Simulation summary

## AlTaB in Cmcm, orthorhombic, (100)-oriented surface, 6.6 Å film
HSE06 results
theoretical band gap: 0.00 eV

## Au9Mg2 in C2/m, monoclinic
HSE06 results
theoretical band gap: 0.00 eV

## SnTl2HgI4 in C2/m, monoclinic, (010)-oriented surface, 11.6 Å film
TASK results
theoretical band gap: 2.68 eV

## AlPt2Mn in P4/mmm, tetragonal, (110)-oriented surface, 4.0 Å film
r2SCAN results
remark: not the ground state
theoretical band gap: 0.00 eV